Calculations on Ca on Al's site next to interstitial Cu in alpha-Al2O3 in R-3c (charge +2, spin 1, about C1 symmetry, nucleus: Ca with 6 O at 2.05 to 2.33 Å, part of the defect, 3.88 Å from the atom with the most spin) with DD-PBE0 on HSE06 geometries yield a ⁴³Ca nuclear quadrupole coupling constant of -4.48 MHz and a spin density integrated over the atom's Voronoi cell of 0.002 electrons.